Simulation summary

According to ωB97X-D3(BJ), gaseous Sb(OH)(OiPr)2⁻ (doublet, anion of: hydroxodiisopropoxoantimony) has a Hirshfeld charge on the Sb atom of 0.22 e, a Hirshfeld charge on the hydroxo ligand of -0.25 e, a least positive Hirshfeld charge on one isopropoxo ligand of -0.50 e, a most positive Hirshfeld charge on one isopropoxo ligand of -0.47 e, a Hirshfeld spin population on the Sb atom of 0.78 and a Hirshfeld spin population on the hydroxo ligand of 0.07.